AgScPaS4 (space group Imma) was studied in r2SCAN, where its average net Bader charge per Ag atom equals 0.50 e, its average net Bader charge per Sc atom equals 1.87 e, its average net Bader charge per Pa atom equals 2.25 e and its average net Bader charge per S atom equals -1.16 e.
C17H16N2 (space group I41) was studied in r2SCAN+rVV10, where its average net Bader charge per C atom equals 0.09 e, its average net Bader charge per H atom equals 0.05 e and its average net Bader charge per N atom equals -1.17 e.
Within r2SCAN, Sr2Cu4SnAs3 (space group P-4m2) is found to have an average net Bader charge per Sr atom of 1.41 e, an average net Bader charge per Cu atom of -0.03 e, an average net Bader charge per Sn atom of 0.03 e and an average net Bader charge per As atom of -0.91 e.
Within r2SCAN+rVV10, La4As2P (space group Cmcm) is found to have an average net Bader charge per La atom of 1.38 e, an average net Bader charge per As atom of -1.82 e and an average net Bader charge per P atom of -1.89 e.
Within r2SCAN+rVV10, C20H24 (space group R-3) is found to have an average net Bader charge per C atom of -0.05 e and an average net Bader charge per H atom of 0.04 e.
Within r2SCAN+rVV10, SbTe2Se6 (space group C2/m) is found to have an average net Bader charge per Sb atom of 1.07 e, an average net Bader charge per Te atom of 0.88 e and an average net Bader charge per Se atom of -0.47 e.
Within r2SCAN, ZrFe4P12 (space group Im-3) is found to have an average net Bader charge per Zr atom of 1.89 e, an average net Bader charge per Fe atom of 0.25 e and an average net Bader charge per P atom of -0.24 e.
Cr2IrC (space group R3m) was studied in r2SCAN, where its average net Bader charge per Cr atom equals 1.11 e, its average net Bader charge per Ir atom equals -0.74 e and its average net Bader charge per C atom equals -1.48 e.